{"compound": "elemental silicon", "space_group": "Fd-3m", "system": "under uniaxial tension along [211], all other stress components relaxed", "method": "r2SCAN", "d_min(Si–Si) at peak stress (neighbor pairs of the unstrained lattice) [Å]": 2.35, "longest Si–Si bond length at peak stress (bonds as defined in the unstrained crystal) [Å]": 2.73}
{"compound": "(113) TB in C54 TiSi2", "system": "axes labelled so that a < b < c", "method": "r2SCAN", "minimum Si-Si distance [Å]": 2.27, "shortest Si-Ti contact [Å]": 2.44, "minimum Ti-Ti distance [Å]": 3.12}